{"compound": "BiNaSeTe(11-20) slab", "space_group": "R3m, #160", "system": "film thickness 8.7 Å", "method": "LAK", "EA [eV]": 3.39}
{"compound": "GeSnSTe", "space_group": "R3m", "system": "(11-20) surface, 4.2 Å film", "method": "LDA", "EA [eV]": 4.07}